Computed values

[HSE] RhNi5Cu6 (P2/m), (001) surface, 18.4 Å film (remark: doubtful): work function = 4.76 eV
[HSE12s] Ga5NiU (#123), neutral antisite Ni on the Ga sublattice (12-fold site), 28-atom cell (remark: not the ground state; doubtful): net spin moment of the cell = 10.37 μB